Computed values

formula; system; functional; remark; result
HNMe2 adsorbed on hydroxylated α-Al2O3(0001), with 15.3 bridging OH per nm²; coverage 0.73 per nm², intact; r2SCAN+rVV10; -; "Bader net charge on the adsorbed molecule or its fragments 0.02 e; adsorption-induced vacuum level shift -0.09 eV"
Ni(Me-amd) adsorbed on Ni(111); Me-amd: N,N'-dimethylacetamidinate; rev-vdW-DF2; -; "net adsorbate charge (Bader partitioning of the electron density) -0.16 e; adsorption-induced work function change at a coverage of one adsorbate per 0.85 nm² -1.75 eV; highest harmonic wavenumber of the adsorbate 3084 1/cm"
CH₃N(CH)CH₂ on Cu(111); -; rev-vdW-DF2; -; "net adsorbate charge (Bader partitioning of the electron density) -0.27 e; adsorption-induced work function change at a coverage of one adsorbate per 0.9 nm² -1.20 eV; highest harmonic wavenumber of the adsorbate 3051 1/cm"
aniline adsorbed on chlorinated monoclinic HfO2(-111), with 2.3 terminal Cl and 6.9 bridging Cl per nm²; coverage 0.76 per nm², intact; r2SCAN+rVV10; -; "Bader net charge on the adsorbed molecule or its fragments 0.08 e; adsorption-induced vacuum level shift -0.34 eV"
PH₃ adsorbed on the hydroxylated (0001) surface of wurtzite ZnO with 5.6 bridging OH per nm²; coverage 0.92 per nm², intact; r2SCAN+rVV10; "the slab has an unscreened polarization field; a bond of the surface opens"; "Bader net charge on the adsorbed molecule or its fragments 0.10 e; adsorption-induced vacuum level shift -0.11 eV"
CH₃CHCH* on mixed Ru/Si-terminated RuSi(110) (CsCl structure); -; rev-vdW-DF2; -; "net adsorbate charge (Bader partitioning of the electron density) -0.90 e; adsorption-induced work function change at a coverage of one adsorbate per 0.97 nm² -0.55 eV; highest harmonic wavenumber of the adsorbate 3020 1/cm"
CH₃F adsorbed on the hydroxylated monoclinic ZrO₂ (1̄11) surface (4.5 bridging OH/nm²); coverage 0.75 per nm², intact; r2SCAN+rVV10; -; "Bader net charge on the adsorbed molecule or its fragments -0.01 e; adsorption-induced vacuum level shift -0.34 eV"
Ti(HF)NF3 adsorbed on N/Ti-terminated TiN(100); -; rev-vdW-DF2; some starts fell apart, so it may be short-lived; "net adsorbate charge (Bader partitioning of the electron density) -1.38 e; adsorption-induced work function change at a coverage of one adsorbate per 1.07 nm² 1.22 eV; highest harmonic wavenumber of the adsorbate 2571 1/cm"